DFT results

compound; functional; remark; result
CH3I* dissociation to CH3* and I* on NiSi(010) with mixed Ni/Si termination (indexed with b < a < c); r²SCAN+rVV10//rev-vdW-DF2; the same calculation in rev-vdW-DF2 missed its lab check; "forward barrier E_a,fwd, referenced to the adsorbed reactant 0.70 eV; apparent activation barrier, referenced to the gas-phase reactant -0.03 eV"
surface reaction CHCHO(ads) + O(ads) → CHCO(ads) + OH(ads) on Ir(100); RPBE//rev-vdW-DF2; a much lower path may exist; ΔE‡ from the separately adsorbed reactants 1.16 eV